First-principles data

monoclinic MnZrSe₃ in C2/m by r2SCAN meta-GGA -> hole effective mass at 12° from [101] 0.46 m_0, hole effective mass along b 1.1 m_0, hole effective mass at 12° from [101̄] 1.1 m_0
triclinic C₈H₈N₁₈O₈ in P1̄ by HSE06 hybrid DFT -> calculated electronic band gap 2.86 eV
orthorhombic Ba₃SrSi₂ in Pmc2₁ by r2SCAN meta-GGA -> calculated direct gap Eg^dir 0.41 eV
monoclinic La₃Zn₄In₇ in C2/m by r2SCAN meta-GGA -> volume-normalised absorption cross-section of a small spherical particle in water over 400–700 nm 13 μm²/μm³, volume-normalised absorption cross-section of a small spherical particle in water over 700–1350 nm 4.1 μm²/μm³
tetragonal BaSrCuO₄ in I4mm by r2SCAN meta-GGA -> E_f -1.96 eV per atom
tetragonal CrHfNbO₆ in P4₂nm by r2SCAN+U -> calculated direct gap Eg^dir 2.51 eV, calculated E_gap with SO coupling 2.36 eV
hexagonal CeHPo in P6̄m2 by r2SCAN meta-GGA -> main component Vzz of the EFG tensor at H -0.31 ×10²¹ V/m², quadrupole asymmetry parameter for hydrogen 0.03, H NQCC (absolute value) 0.021 MHz, maximum hydrogen nuclear quadrupole resonance (NQR) frequency 0.016 MHz, main component Vzz of the EFG tensor at Po 13.9 ×10²¹ V/m², quadrupole asymmetry parameter for polonium 0.06
orthorhombic TlCeAgS₃ in Cmcm by r2SCAN+rVV10 -> a-axis hole effective mass 1.4 m_0, hole eff. mass (c direction) 1.5 m_0, hole effective mass along b 2.2 m_0